DFT results

HSE06 run on elemental silicon, Ga_{Si}-N_{Si} pair finished: pair binding energy for Ga_{Si} (q = -1) + N_{Si} (q = +1) -> (Ga_{Si}–N_{Si}) (q = 0) (energy cost of separating the pair) = 1.28 eV
r²SCAN with HSE06 band edges run on CaLaGa3S7 (P21), Ho on Ca's site finished: ZPL for capture of a valence-band hole (initial charge state -1) = 2.37 eV, E_rel (h⁺ capture at q = -1) = 1.03 eV, mean phonon energy E_ph for capture of a hole by the -1 charge state = 23 meV, Huang–Rhys factor S (lower bound, hole capture, q = -1) = 45.4, classical nonradiative hole-trapping barrier (defect charge -1 before capture) = 0.44 eV, emission peak energy for radiative hole capture in charge state -1 = 1.34 eV